[RPBE//rev-vdW-DF2] tmm adsorbed on Ru/Si-terminated CsCl-type RuSi(110), tmm: trimethylenemethane (remark: the same calculation in rev-vdW-DF2 missed its lab check): formation energy (reference species: CH4(g), H2(g)) = 4.97 eV